Calculations on Sr on the Al site (SrAl) in 2H-aluminum nitride (charge +1, spin 1, about Cs symmetry, nucleus: Al with 4 N at 1.87 to 1.90 Å, 4.5 Å from the atom with the most spin, mean of 2 alike) with DD-PBE0 on HSE06 geometries (remark: the isotropic part lacks core polarization) yield an a_iso(²⁷Al) of 2.68 MHz and a ²⁷Al dipolar hyperfine coupling b (A∥ = a_iso + 2b) of 0.89 MHz.